First-principles data

formula	system	functional	remark	energy relative to AbC AcA stacking [meV per unit cell]	interlayer gap Δz between the interfacial atomic planes [Å]
antiparallel bilayer of H-WTe2 on SnS2 in AbC CbC stacking	sites lettered from the bottom, anions in capitals, strained to a common lattice	optB86b-vdW	not checked against measurements; rough, as the gap is nearly or fully closed; sensitive to the choice of valence shells	93.68	3.850